Formula & Functional & Remark & Result \\
\hline
CH$_2$CHCCH* → CHCHCCH* + H* on Ru(10$\bar{1}$5) & harmonic transition-state theory on rev-vdW-DF2 & this method missed its lab check on barriers & log10 of the forward rate constant in s⁻¹ (200 °C) 9.1; log10 of the forward rate constant in s⁻¹ (300 °C) 9.7; log10 of the forward rate constant in s⁻¹ (400 °C) 10.2; log10 of the backward rate constant in s⁻¹ (300 °C, per site at unit coverages) 6.9; log10 of the reaction probability per collision from the gas (300 °C) 0.0 \\
CH$_2$C(O)O* → CHC(O)O* + H* on Mo(110) & harmonic transition-state theory on optB88-vdW//rev-vdW-DF2 & the same calculation in rev-vdW-DF2 missed its lab check on barriers & log10 of the forward rate constant in s⁻¹ (200 °C) 2.9; log10 of the forward rate constant in s⁻¹ (300 °C) 4.8; log10 of the forward rate constant in s⁻¹ (400 °C) 6.2; log10 of the backward rate constant in s⁻¹ (300 °C, per site at unit coverages) 3.8 \\